Computed values

We ran hybrid DFT (HSE06) on PbCaZrSnO6 (F-43m) and found that its theoretical Eg is 4.8 eV.